Calculated properties

| Formula | Space group | System | Functional | Remark | Result |
|---|---|---|---|---|---|
| gas-phase electron-impact dissociative ionization Sn(CF$_{3}$) + e⁻ → Sn⁺ + CF$_{3}$ + 2e⁻ | - | - | B2GP-PLYP-D3(BJ)//ωB97X-D3(BJ) | not checked against measurements | thermochemical threshold E$_{th}$(0 K) 9.33 eV |
| splitting of surface-bound C$_{2}$H$_{2}$ into 2 surface-bound CH fragments on silicon-terminated NiSi$_{2}$(111) | - | - | harmonic transition-state theory on RPBE//rev-vdW-DF2 | a much lower path may exist | base-10 logarithm of the forward reaction rate constant in s⁻¹ at 200 °C -7.4; base-10 logarithm of the forward reaction rate constant in s⁻¹ at 300 °C -3.8; base-10 logarithm of the forward reaction rate constant in s⁻¹ at 400 °C -1.2; log10 of the reverse rate constant in s⁻¹ at 300 °C, per site at unit coverages 4.9; log₁₀ of the surface reaction probability per collision from the gas phase at 300 °C -10.5 |
| alpha-N$_{4}$Si$_{3}$ | P31c, no. 159 | substitutional Y on the Si site (Y$_{Si}$), at the 6c position, 4 × N at ⟨d⟩ = 1.74 Å | DD-RSH-CAM | this method missed its lab check on levels | zero-phonon line (ZPL) for electron capture at q = 0 5.17 eV; Franck-Condon shift d$_{FC}$ for capture of an electron by a center of charge 0 1.98 eV; peak photon energy emitted if electron capture by the 0 charge state is radiative 3.18 eV; spectral width of the emission at T = 300 K (e⁻ capture, initial q = 0) 0.92 eV |
| amorphous multicomponent oxide with In, Ga and Zn cations in a mole ratio of 1:2:1 | - | O atom (neighbours Ga at 1.81 Å (which has 4 O), Zn at 1.95 Å (4 O), In at 2.28 Å (4 O); 3.19 Å from the defect) at an O vacancy (charge 0; the missing O was bonded to 1 In and 2 Ga; nearest metals Ga at 1.4 Å, In at 1.7 Å, Ga at 2.9 Å, Zn at 3.3 Å and Ga at 3.4 Å), spectrum broadened by 1 eV, photon energies calibrated using the experimental ZnO peak | r2SCAN with half a core hole | such values missed their lab check; a learned potential made the glass | O K-edge absorption threshold (taken at a cross-section of 0.25 Mb) 531.30 eV; centroid energy of the O K-edge absorption spectrum between 528 and 548 eV 538.62 eV; O K-edge XANES peak energy (peak 1 of 2) 537.5 eV; O K-edge absorption peak energy (2nd of 2 peaks) 545.2 eV |
| neutral B atom interacting with a neutral Cu atom in vacuum | - | head-on impact, CM-frame energies, lowest electronic state obtained | scalar-relativistic Hartree-Fock | not checked against measurements | r$_{min}$ at 1000 eV 0.3216 Å; r$_{min}$ at 3000 eV 0.1981 Å |
| gaseous Rh(acac)(chd) | - | name: (acetylacetonato)(1,3-cyclohexadiene)rhodium | ωB97M-V without VV10//ωB97X-D3(BJ) | - | permanent dipole moment 0.22 D |
| aqueous reaction Si(NHSiH$_{3}$)$_{2}$F-NHSiH$_{3}$ + OH⁻ (Si–N scission, SiN_x cluster model) | - | 1 M etchant, 3 more waters treated explicitly, associative channel | ωB97M-V/C-PCM//B3LYP-D4 | this method missed its lab check; the change with temperature is unreliable; ωB97M-V's Si-N barriers are far below those from measured etch rates | log10 k (Eyring, per bond, k in s⁻¹, 80 °C, 1 M etchant) 4.1 |
| splitting of surface-bound Si$_{2}$Cl$_{6}$ into 2 surface-bound SiCl$_{3}$ fragments on silicon-terminated CoSi$_{2}$(111) | - | - | optB88-vdW//rev-vdW-DF2 | the same calculation in rev-vdW-DF2 missed its lab check; only an estimate, as no saddle converged | activation energy (E$_{a}$) relative to the adsorbed reactant state 1.61 eV; E$_{TS}$ relative to the gas-phase reactant 0.96 eV |
| aqueous [AgCl(H2O)2] | - | distorted T-shaped, singlet | B3LYP-D4/C-PCM with no outer waters | - | internuclear distance of the Ag–Cl bond 2.389 Å; min. Ag–water bond length 2.267 Å; max. silver–water bond length r(Ag–O$_{w}$) 2.629 Å |
| gas-phase reaction WO2Et2 → WO2Et + Et | - | - | ωB97M(2)//PBE0-D3(BJ) | - | bond strength as the dissociation enthalpy at T = 298 K 315.7 kJ mol⁻¹ |
| AlRu | Pm$\bar{3}$m, no. 221 | - | RPBE + defect scattering theory | not checked against measurements | Δρ$_{0}$ per at.% excess Ru, Ru_Al antisite-compensated, dilute limit 6.23 micro-ohm cm; Δρ$_{0}$ per at.% excess Al, Al_Ru antisite-compensated, dilute limit 7.25 micro-ohm cm |
| HfO2 on Si(001) | - | Hf atom (bonded to 5 O at 1.97 to 2.21 Å and 1 Sb at 3.34 Å; bonded to the added Sb; 2.4 Å into the amorphous HfO2 from the interface) at a Si dangling bond (backed by three Si) with Sb in place of the Si (charge 0; 0.3 Å into the Si from the interface) in a stack | r2SCAN ΔSCF on HSE06 geometries | atoms' shifts narrowly missed their lab check; one small model of the interface; without the defect, a final state kept from drawing electrons into an empty level; the frozen core made Hf's shifts 21% too large in test molecules | Hf 4f BE shift vs. the same atom without the defect -0.15 eV |